Computed values

At the a hydrogen-like model (on r2SCAN's band mass) level, the sodium interstitial (Naᵢ) in ordered Sr₀.₇₅Ca₀.₂₅O (Pm-3m, no. 221) (remark: a hydrogen-like estimate) shows a defect's donor level, below the conduction-band bottom of 0.01 eV and a defect's deepest level, from the nearer band edge of 0.01 eV.
According to r2SCAN, Ga1 In2 Sc3 (P4/mmm, no. 123) (remark: the magnetic order is undecided) has a largest atomic moment of 0.43 μB, a magnetisation of 0.00 T, a size of the spin polarisation at Fermi level of 0.00 % and a lead of parallel spins over the best other order of -5 meV per magnetic atom.
According to r2SCAN, Ca1 Ge1 O3 (130) (Cmcm, no. 63) has an ionization energy of 4.83 eV.
At the r2SCAN level, the (001) surface of Ti2TaMo2 (I4/mmm) (slab: large) shows an adsorption energy of N by r2SCAN of -3.06 eV, an adsorption energy of O by r2SCAN of -2.87 eV and an adsorption energy of N less that of O by r2SCAN of -0.191 eV.
At the r2SCAN level, Co2 Lu2 O7 (Fd-3m, no. 227) shows a bulk modulus of 221 GPa.
According to rev-vdW-DF2, 1T-IrTe₂ has an energy of formation of -0.24 eV/atom.
According to r2SCAN, Ge1 Si1 Te3 (10-13) (P-31m, no. 162) has a surface energy of 0.11 J/m2.
At the r2SCAN level, Mg1 Pt2 Sc3 (Fd-3m, no. 227) shows an energy of formation of -0.95 eV/atom.